Computed values

We ran DFT (PBE) on the (011) surface of Li2SrGe in Pmmn and found that its surface energy is 0.5 J/m². We ran r2SCAN+rVV10 on a (110) slab of Hf2PdTc in Fm-3m and found that its surface energy is 2.3 J/m². We ran r2SCAN meta-GGA on a (113) slab of LaPt2Sn2 in P4/nmm and found that its surface energy is 1.0 J/m². We ran r2SCAN meta-GGA on the (001) surface of NaIr2B2 in I4/mmm and found that its surface energy is 0.5 J/m². We ran r2SCAN meta-GGA on a (001) slab of O2SbTh2 in I4/mmm and found that its surface energy is 1.1 J/m². We ran r2SCAN meta-GGA on a (211) slab of PtRhY2 in Fm-3m and found that its surface energy is 1.3 J/m². We ran r2SCAN meta-GGA on a (010) slab of LuNdO2Se in Pnnm and found that its surface energy is 0.8 J/m². When a (210) slab of BSnTh3 in Pm-3m is calculated with r2SCAN+rVV10, the surface energy is 1.3 J/m².